Relaxed structures from a DFT study of Be on Si's site at the perfect screw dislocation in Si (Fd-3m)

They can include metastable forms and reference structures, such as a clean host or a free molecule. Learned potentials proposed many of the starting structures, and made any amorphous part.

The defect in the dipole's cell (BeSi575, charge -2), relaxed in r2SCAN:
576
Lattice="20.3435 -18.8596 1.9249 19.8426 18.8596 -1.9245 0 0 15.3992" pbc="T T T"
Si 28.89 9.811 -0.957
Si 13.283 8.967 -0.686
Si 26.656 9.068 -0.736
Si 13.281 6.611 -0.623
Si 15.504 9.773 -0.55
Si 24.412 13.008 -0.575
Si 17.766 5.875 -0.46
Si 24.439 5.92 -0.535
Si 19.974 9.038 -0.493
Si 22.196 9.844 -0.537
Si 15.5 12.132 -0.517
Si 22.187 12.202 -0.485
Si 19.986 6.681 -0.45
Si 17.719 12.934 -0.443
Si 17.797 3.52 -0.319
Si 17.696 15.289 -0.312
Si 19.908 16.106 -0.29
Si 26.647 -0.337 0.038
Si 15.739 0.364 -0.026
Si 39.055 0.386 0.01
Si 19.846 18.458 -0.044
Si 13.574 -0.452 0.051
Si 5.594 0.442 0.082
Si 28.788 0.53 0.302
Si 24.656 -3.485 0.414
Si 13.507 -2.811 0.361
Si 5.485 2.787 0.36
Si 34.515 3.467 0.387
Si 32.297 2.646 0.511
Si 11.321 -3.702 0.644
Si 26.871 -2.663 0.574
Si 7.717 3.512 0.609
Si 11.307 -6.021 0.719
Si 7.71 5.887 0.706
Si 30.014 6.665 0.846
Si 29.144 -9.029 0.921
Si 29.138 -6.665 0.851
Si 30.022 9.024 0.919
Si 9.055 -6.689 1.042
Si 9.924 9.02 0.975
Si 9.926 6.656 1.052
Si 31.354 -5.895 1.188
Si 27.746 3.673 1.241
Si 27.764 5.991 1.166
Si 12.16 9.766 1.194
Si 25.547 9.845 1.238
Si 31.334 -3.52 1.293
Si 14.411 5.845 1.348
Si 25.545 12.21 1.3
Si 6.762 -2.664 1.379
Si 12.206 2.678 1.352
Si 16.635 6.645 1.44
Si 23.328 6.705 1.403
Si 16.626 9.002 1.391
Si 23.318 9.062 1.371
Si 18.847 9.806 1.433
Si 14.376 12.915 1.395
Si 4.543 -3.488 1.5
Si 33.57 -2.803 1.533
Si 25.568 2.758 1.524
Si 14.428 3.487 1.494
Si 21.108 5.899 1.481
Si 18.837 12.162 1.476
Si 21.055 12.967 1.465
Si 10.287 -0.549 1.605
Si 18.924 2.735 1.639
Si 21.137 3.542 1.617
Si 21.026 15.322 1.605
Si 33.458 -0.457 1.812
Si 23.4 -0.354 1.916
Si 2.194 0.417 1.908
Si 12.407 0.354 1.885
Si 18.999 0.384 1.907
Si 35.684 0.357 1.91
Si 16.791 -0.429 1.956
Si 6.675 -0.339 2.029
Si 25.591 0.424 1.96
Si 19.153 -16.121 2.181
Si 21.365 -15.305 2.203
Si 21.306 -3.525 2.217
Si 16.838 -2.782 2.189
Si 21.347 -12.949 2.334
Si 19.097 -6.694 2.34
Si 14.625 -3.587 2.292
Si 23.517 -2.7 2.283
Si 35.647 2.702 2.264
Si 4.359 3.577 2.286
Si 16.878 -12.22 2.373
Si 23.565 -12.143 2.41
Si 16.877 -9.86 2.424
Si 23.568 -9.785 2.444
Si 19.098 -9.052 2.383
Si 14.634 -5.943 2.421
Si 21.314 -5.882 2.354
Si 14.655 -13.027 2.463
Si 25.796 -6.617 2.524
Si 10.155 -2.774 2.512
Si 12.413 -9.091 2.622
Si 25.787 -8.973 2.581
Si 12.419 -6.742 2.63
Si 28.005 -3.462 2.643
Si 31.138 3.477 2.552
Si 28.029 -5.834 2.709
Si 8.813 2.869 2.656
Si 31.153 5.841 2.696
Si 28.685 0.517 2.803
Si 8.71 0.562 2.932
Si 28.892 9.824 2.898
Si 7.934 -5.869 3.035
Si 11.059 5.851 3.045
Si 32.502 -6.742 3.112
Si 28.906 2.813 3.058
Si 26.663 9.064 3.142
Si 7.947 -3.499 3.154
Si 30.229 -2.759 3.235
Si 11.062 3.484 3.184
Si 13.285 6.637 3.232
Si 26.663 6.706 3.152
Si 13.276 8.999 3.169
Si 24.44 5.919 3.323
Si 15.504 9.782 3.3
Si 22.194 9.836 3.312
Si 15.494 12.139 3.332
Si 24.409 12.997 3.264
Si 34.704 -3.588 3.45
Si 24.473 3.566 3.449
Si 17.76 5.868 3.388
Si 19.982 6.674 3.396
Si 19.972 9.031 3.355
Si 22.186 12.194 3.363
Si 17.714 12.942 3.409
Si 3.393 -2.718 3.483
Si 15.569 2.698 3.476
Si 17.787 3.511 3.526
Si 17.689 15.298 3.541
Si 36.918 -2.785 3.553
Si 22.26 2.76 3.56
Si 19.901 16.108 3.564
Be 26.792 -0.368 3.711
Si 3.24 -0.377 3.822
Si 36.866 -0.431 3.783
Si 15.612 0.356 3.831
Si 22.321 0.408 3.83
Si 39.074 0.384 3.835
Si 19.827 18.459 3.83
Si 13.385 -0.459 3.932
Si 20.125 -0.396 3.858
Si 32.478 0.347 3.859
Si 5.405 0.438 3.9
Si 22.492 -16.092 4.102
Si 18.022 -15.347 4.139
Si 17.963 -3.564 4.128
Si 20.175 -2.749 4.108
Si 30.341 -0.521 4.108
Si 13.493 -2.803 4.21
Si 5.471 2.797 4.211
Si 18.003 -12.99 4.277
Si 24.687 -12.928 4.337
Si 20.223 -12.18 4.268
Si 20.221 -9.823 4.31
Si 15.76 -6.724 4.333
Si 22.445 -6.657 4.301
Si 17.978 -5.92 4.259
Si 24.69 -3.477 4.261
Si 34.508 3.484 4.25
Si 13.536 -12.241 4.433
Si 15.758 -9.081 4.365
Si 22.441 -9.014 4.353
Si 24.661 -5.836 4.4
Si 26.864 -2.556 4.417
Si 32.288 2.675 4.383
Si 26.91 -12.145 4.509
Si 13.541 -9.889 4.5
Si 26.911 -9.789 4.522
Si 11.261 -3.527 4.458
Si 7.657 3.687 4.496
Si 11.266 -5.902 4.555
Si 7.67 6.006 4.571
Si 29.141 -6.675 4.697
Si 30.012 6.643 4.683
Si 29.14 -9.034 4.769
Si 9.928 9.029 4.825
Si 30.017 9.007 4.762
Si 9.051 -6.672 4.901
Si 9.923 6.671 4.897
Si 31.395 -6.011 5.023
Si 27.801 5.856 5.025
Si 31.402 -3.69 5.093
Si 27.797 3.478 5.098
Si 12.159 9.781 5.071
Si 25.532 9.868 5.085
Si 6.772 -2.697 5.199
Si 12.216 2.649 5.229
Si 14.41 5.833 5.195
Si 16.627 9 5.239
Si 23.313 9.06 5.223
Si 25.531 12.222 5.153
Si 4.55 -3.505 5.338
Si 14.437 3.469 5.347
Si 21.101 5.902 5.33
Si 16.634 6.64 5.29
Si 23.321 6.703 5.253
Si 18.85 9.805 5.28
Si 18.841 12.163 5.322
Si 14.379 12.916 5.255
Si 21.062 12.972 5.312
Si 33.589 -2.811 5.382
Si 25.574 2.724 5.367
Si 25.76 0.357 5.53
Si 8.69 0.532 5.454
Si 18.916 2.735 5.484
Si 21.129 3.546 5.458
Si 21.037 15.329 5.45
Si 33.655 -0.453 5.687
Si 6.571 -0.372 5.733
Si 18.98 0.383 5.728
Si 16.788 -0.433 5.758
Si 23.515 -0.359 5.762
Si 2.192 0.415 5.806
Si 35.821 0.359 5.769
Si 12.303 0.323 5.878
Si 19.16 -16.125 6.025
Si 21.372 -15.313 6.048
Si 16.831 -2.784 6.028
Si 14.62 -3.594 6.136
Si 21.304 -3.524 6.066
Si 23.519 -2.708 6.11
Si 35.669 2.7 6.104
Si 4.355 3.576 6.142
Si 21.352 -12.957 6.182
Si 16.879 -12.213 6.226
Si 19.099 -9.049 6.235
Si 19.098 -6.692 6.194
Si 21.317 -5.882 6.202
Si 14.658 -13.018 6.323
Si 23.571 -12.152 6.26
Si 16.878 -9.855 6.276
Si 23.566 -9.796 6.291
Si 14.632 -5.949 6.261
Si 12.405 -9.093 6.443
Si 25.793 -9.01 6.425
Si 12.409 -6.735 6.432
Si 25.79 -6.648 6.36
Si 27.992 -3.507 6.388
Si 8.822 2.755 6.363
Si 31.111 3.473 6.427
Si 10.165 -2.883 6.505
Si 31.129 5.843 6.55
Si 28.015 -5.863 6.56
Si 30.339 -0.578 6.629
Si 28.889 9.81 6.741
Si 10.268 -0.578 6.781
Si 7.918 -5.865 6.893
Si 30.237 -2.884 6.931
Si 11.042 5.847 6.888
Si 26.654 6.713 6.948
Si 32.499 -6.723 7.007
Si 7.916 -3.499 7.032
Si 11.03 3.479 7.006
Si 13.283 8.967 7.013
Si 26.656 9.063 6.962
Si 28.9 2.74 7.054
Si 13.28 6.611 7.076
Si 15.504 9.773 7.149
Si 24.411 13.008 7.125
Si 17.766 5.875 7.24
Si 24.439 5.914 7.166
Si 19.986 6.681 7.248
Si 19.974 9.038 7.207
Si 22.196 9.843 7.163
Si 15.501 12.132 7.182
Si 22.188 12.202 7.216
Si 34.704 -3.589 7.304
Si 3.412 -2.72 7.325
Si 15.585 2.706 7.334
Si 24.463 3.557 7.275
Si 17.72 12.934 7.257
Si 36.915 -2.783 7.414
Si 22.248 2.76 7.398
Si 17.797 3.52 7.378
Si 17.698 15.29 7.388
Si 19.91 16.106 7.41
Si 32.374 0.314 7.554
Si 22.302 0.404 7.62
Si 13.574 -0.453 7.75
Si 3.369 -0.376 7.68
Si 20.093 -0.4 7.685
Si 26.632 -0.372 7.667
Si 36.87 -0.433 7.682
Si 15.739 0.363 7.671
Si 39.059 0.386 7.71
Si 19.849 18.458 7.656
Si 5.594 0.442 7.781
Si 22.486 -16.09 7.962
Si 18.035 -15.339 7.984
Si 17.949 -3.562 7.975
Si 20.161 -2.752 7.951
Si 28.759 0.517 7.971
Si 18.011 -12.985 8.124
Si 20.229 -12.177 8.114
Si 17.968 -5.919 8.107
Si 24.653 -3.497 8.095
Si 13.506 -2.812 8.06
Si 5.485 2.787 8.059
Si 34.515 3.466 8.086
Si 24.689 -12.928 8.197
Si 20.224 -9.821 8.158
Si 15.75 -9.082 8.216
Si 22.445 -9.015 8.201
Si 15.748 -6.725 8.184
Si 22.443 -6.658 8.15
Si 24.665 -5.856 8.245
Si 26.877 -2.687 8.236
Si 32.296 2.642 8.203
Si 13.519 -12.234 8.286
Si 13.522 -9.869 8.348
Si 11.321 -3.703 8.343
Si 7.717 3.51 8.309
Si 26.904 -12.127 8.407
Si 26.909 -9.776 8.4
Si 11.306 -6.022 8.418
Si 7.71 5.885 8.406
Si 29.143 -6.674 8.546
Si 30.011 6.663 8.542
Si 29.146 -9.035 8.626
Si 30.02 9.023 8.618
Si 9.055 -6.69 8.742
Si 9.925 9.016 8.677
Si 9.927 6.652 8.754
Si 31.357 -5.899 8.887
Si 27.749 3.672 8.929
Si 27.76 5.993 8.863
Si 12.161 9.763 8.894
Si 25.546 9.845 8.935
Si 31.343 -3.522 8.973
Si 14.411 5.845 9.048
Si 25.544 12.21 8.999
Si 6.762 -2.665 9.079
Si 12.206 2.678 9.051
Si 16.634 6.645 9.139
Si 23.327 6.706 9.1
Si 16.626 9.002 9.091
Si 23.317 9.063 9.072
Si 18.847 9.806 9.132
Si 14.378 12.914 9.095
Si 4.543 -3.488 9.2
Si 33.576 -2.803 9.23
Si 25.562 2.782 9.217
Si 14.428 3.486 9.193
Si 21.108 5.9 9.18
Si 18.837 12.162 9.176
Si 21.055 12.968 9.165
Si 10.286 -0.55 9.303
Si 18.921 2.735 9.337
Si 21.135 3.542 9.309
Si 21.026 15.323 9.305
Si 33.464 -0.457 9.502
Si 25.511 0.42 9.531
Si 23.34 -0.379 9.616
Si 2.196 0.417 9.608
Si 12.406 0.353 9.583
Si 18.994 0.383 9.603
Si 35.69 0.357 9.607
Si 16.786 -0.43 9.656
Si 6.675 -0.339 9.728
Si 19.154 -16.121 9.88
Si 21.365 -15.304 9.902
Si 21.286 -3.536 9.911
Si 16.835 -2.784 9.887
Si 21.347 -12.949 10.034
Si 19.092 -6.698 10.04
Si 14.623 -3.589 9.991
Si 23.498 -2.721 9.957
Si 35.65 2.702 9.961
Si 4.359 3.577 9.986
Si 16.877 -12.221 10.072
Si 23.565 -12.144 10.11
Si 16.874 -9.862 10.124
Si 23.567 -9.786 10.143
Si 19.096 -9.055 10.082
Si 14.632 -5.944 10.12
Si 21.31 -5.891 10.051
Si 14.653 -13.029 10.161
Si 25.792 -6.623 10.218
Si 10.155 -2.774 10.211
Si 31.148 3.474 10.25
Si 12.411 -9.093 10.321
Si 25.787 -8.979 10.282
Si 12.417 -6.744 10.329
Si 28.033 -3.491 10.286
Si 28.03 -5.859 10.41
Si 8.813 2.868 10.356
Si 31.148 5.84 10.392
Si 28.797 0.552 10.492
Si 8.71 0.561 10.631
Si 28.892 9.825 10.598
Si 7.934 -5.869 10.734
Si 11.06 5.848 10.746
Si 32.505 -6.745 10.811
Si 28.899 2.858 10.773
Si 26.662 6.71 10.85
Si 26.661 9.068 10.84
Si 7.947 -3.5 10.854
Si 30.245 -2.775 10.926
Si 11.062 3.482 10.884
Si 13.285 6.635 10.932
Si 13.276 8.998 10.869
Si 24.439 5.925 11.022
Si 15.504 9.781 11
Si 22.193 9.839 11.011
Si 15.494 12.138 11.032
Si 24.409 12.998 10.963
Si 34.705 -3.589 11.149
Si 24.462 3.57 11.146
Si 17.759 5.868 11.088
Si 19.98 6.674 11.095
Si 19.971 9.032 11.054
Si 22.186 12.196 11.063
Si 17.714 12.942 11.108
Si 3.393 -2.718 11.183
Si 15.568 2.698 11.175
Si 17.785 3.511 11.225
Si 17.688 15.298 11.242
Si 36.919 -2.785 11.252
Si 22.249 2.765 11.259
Si 19.901 16.109 11.264
Si 26.764 -0.336 11.416
Si 3.24 -0.377 11.522
Si 36.868 -0.431 11.482
Si 15.608 0.355 11.53
Si 22.299 0.414 11.532
Si 39.076 0.385 11.534
Si 19.827 18.459 11.53
Si 13.382 -0.459 11.632
Si 20.107 -0.4 11.559
Si 5.406 0.437 11.601
Si 32.491 0.352 11.553
Si 22.493 -16.092 11.801
Si 18.025 -15.346 11.838
Si 17.957 -3.567 11.828
Si 20.169 -2.752 11.808
Si 30.371 -0.551 11.832
Si 13.492 -2.804 11.91
Si 5.472 2.797 11.911
Si 34.512 3.484 11.948
Si 18.004 -12.988 11.976
Si 24.687 -12.928 12.037
Si 20.225 -12.178 11.968
Si 20.222 -9.82 12.01
Si 15.757 -6.726 12.033
Si 22.442 -6.653 12.002
Si 17.975 -5.922 11.959
Si 24.64 -3.479 11.95
Si 13.534 -12.245 12.133
Si 15.756 -9.084 12.065
Si 22.444 -9.013 12.053
Si 24.665 -5.843 12.1
Si 26.861 -2.661 12.073
Si 32.291 2.677 12.087
Si 26.91 -12.146 12.209
Si 13.538 -9.891 12.2
Si 26.911 -9.791 12.224
Si 11.26 -3.527 12.158
Si 7.657 3.686 12.196
Si 11.266 -5.902 12.254
Si 7.67 6.005 12.272
Si 29.143 -6.679 12.402
Si 30.017 6.647 12.385
Si 29.141 -9.039 12.472
Si 9.929 9.026 12.527
Si 30.019 9.011 12.462
Si 9.05 -6.671 12.6
Si 9.924 6.668 12.597
Si 31.398 -6.018 12.723
Si 27.801 5.877 12.728
Si 31.403 -3.699 12.799
Si 27.812 3.503 12.823
Si 12.158 9.779 12.771
Si 25.532 9.87 12.785
Si 6.772 -2.696 12.899
Si 12.216 2.648 12.929
Si 14.411 5.832 12.896
Si 16.626 9 12.939
Si 23.312 9.064 12.921
Si 25.531 12.224 12.853
Si 4.55 -3.504 13.038
Si 14.436 3.469 13.047
Si 21.1 5.903 13.03
Si 16.634 6.64 12.99
Si 23.319 6.707 12.953
Si 18.85 9.805 12.98
Si 18.841 12.163 13.022
Si 14.378 12.915 12.955
Si 21.061 12.973 13.012
Si 33.591 -2.812 13.08
Si 25.578 2.782 13.077
Si 8.691 0.532 13.154
Si 18.913 2.735 13.184
Si 21.126 3.548 13.163
Si 21.036 15.33 13.151
Si 33.654 -0.453 13.39
Si 6.571 -0.372 13.433
Si 18.973 0.383 13.432
Si 25.703 0.439 13.373
Si 16.783 -0.433 13.458
Si 23.472 -0.365 13.464
Si 2.192 0.415 13.506
Si 35.821 0.359 13.466
Si 12.303 0.323 13.579
Si 19.161 -16.124 13.724
Si 21.373 -15.312 13.748
Si 16.83 -2.784 13.73
Si 14.619 -3.594 13.836
Si 21.298 -3.522 13.768
Si 23.515 -2.708 13.826
Si 35.669 2.701 13.805
Si 4.355 3.576 13.841
Si 21.352 -12.956 13.882
Si 16.88 -12.212 13.926
Si 19.1 -9.047 13.935
Si 19.098 -6.69 13.894
Si 21.318 -5.88 13.905
Si 14.658 -13.017 14.023
Si 23.572 -12.15 13.96
Si 16.878 -9.854 13.976
Si 23.567 -9.793 13.993
Si 14.632 -5.948 13.962
Si 12.406 -9.091 14.143
Si 25.793 -9.008 14.126
Si 12.409 -6.733 14.131
Si 25.787 -6.644 14.067
Si 27.996 -3.486 14.133
Si 8.822 2.755 14.063
Si 31.115 3.477 14.131
Si 10.165 -2.883 14.205
Si 28.012 -5.855 14.256
Si 30.343 -0.571 14.349
Si 31.133 5.846 14.252
Si 10.268 -0.577 14.482
Si 7.918 -5.864 14.593
Si 30.25 -2.878 14.639
Si 11.043 5.847 14.588
Si 32.498 -6.725 14.712
Si 7.917 -3.498 14.733
Si 11.031 3.478 14.706
Si 26.654 6.72 14.656
Si 28.909 2.743 14.768
Si 34.7 -3.591 15.008
Si 3.412 -2.72 15.025
Si 15.585 2.706 15.034
Si 24.462 3.567 15.004
Si 36.912 -2.784 15.114
Si 22.248 2.761 15.102
Si 32.381 0.319 15.259
Si 22.303 0.408 15.35
Si 3.369 -0.376 15.38
Si 20.093 -0.398 15.385
Si 36.864 -0.433 15.383
Si 22.486 -16.09 15.662
Si 18.036 -15.339 15.683
Si 17.954 -3.56 15.676
Si 20.167 -2.748 15.659
Si 18.012 -12.984 15.824
Si 20.23 -12.176 15.814
Si 17.97 -5.917 15.809
Si 24.689 -12.927 15.897
Si 20.226 -9.82 15.858
Si 15.752 -9.08 15.916
Si 22.446 -9.012 15.902
Si 15.75 -6.723 15.884
Si 22.445 -6.654 15.854
Si 13.522 -12.231 15.986
Si 13.524 -9.867 16.048
Si 24.666 -5.846 15.951
Si 26.905 -12.125 16.107
Si 26.908 -9.774 16.101
